DFT (r2SCAN) gives rutile SnO2 (P42/mnm) a calculated energy band gap of 1.70 eV. Measurements on it find a band gap of 3.6 eV (n-type). GW (G₀W₀@PBE) gives anatase TiO2 (I41/amd) (+2% uniaxial strain along [001]) a calculated energy band gap of 3.75 eV. Measurements on unstrained TiO2 (anatase, I41/amd) find a band gap of 3.2 eV (bulk). DFT-PBE predicts that Hg2Pb2S3Se (P3m1, #156) (P = 4.5 GPa) has a calculated energy band gap of 0.46 eV. DFT-PBEsol gives CuInO (P4_322, #95) (P = 3 GPa) a calculated energy band gap of 0.00 eV. DFT-PBE gives Ni2FeCr (Pmmm, #47) (biaxially strained by -0.8% in the (001) plane) a calculated energy band gap of 0.00 eV. DFT-PBEsol gives a sheet of InGaS2 (-0.5% uniaxial strain along a shortest lattice vector) a calculated energy band gap of 1.84 eV. DFT (r2SCAN) predicts that InB4N5 (R3m) (on the lattice of GaB4N5) has a calculated energy band gap of 0.19 eV. HSEsol predicts that HgMg2SeTe2 (P3m1, #156) (using the Cd2HgSeTe2 cell parameters) has a calculated energy band gap of 1.25 eV. rev-vdW-DF2 predicts that a freestanding sheet of SnMo2WTe8 (in-plane uniaxial ε = +0.75%, ⊥ shortest lattice translation) has a calculated energy band gap of 0.00 eV. DFT-PBEsol predicts that a freestanding sheet of BN (boron nitride) has a calculated energy band gap of 4.64 eV. DFT-PBEsol gives HfSiO4 (hafnium orthosilicate) (Fmmm, #69) (using the TiSiO4 cell parameters) a calculated energy band gap of 4.36 eV. In experiments on unstrained HfSiO4 (amorphous), the band gap is 6.0 eV. DFT-PBE predicts that InSc3N4 (R-3m, #166) has a calculated energy band gap of 0.69 eV. DFT (LDA) gives Cd4TeO7 (F-43m, #216) a calculated energy band gap of 0.00 eV. optB88-vdW gives BiLiSeTe (Pmn2_1, #31) a calculated energy band gap of 0.70 eV. DFT-PBE gives rhombohedral BFO (R3c, #161) (biaxially strained by +3.6% in the (0001) plane) a calculated energy band gap of 0.93 eV. DFT-PBEsol predicts that CoFe3B4 (Pm, #6) (-3.6% strain along the [010] axis, no transverse cell relaxation) has a calculated energy band gap of 0.00 eV.